First-principles data

[DD-PBE0 on HSE06 geometries] 4H-CSi, Re-for-Si substitution (ReSi), 4H polytype, charge +2, spin 1/2, on the quasi-cubic site of Si, about C1 symmetry, nucleus: Si with 4 C at 1.86 to 1.92 Å, 3.15 Å from the atom with the most spin, mean of 2 alike (remark: the isotropic part lacks core polarization): ²⁹Si isotropic hyperfine coupling constant = -25.2 MHz, axial spin-dipolar term b of the ²⁹Si A-tensor (A∥ = a_iso + 2b) = -2.76 MHz